Simulation summary

SnGeSi4 (P-1), -0.5% uniaxial strain along [010] by GFN1-xTB (tight binding) → average volume per atom 24 Å^3/atom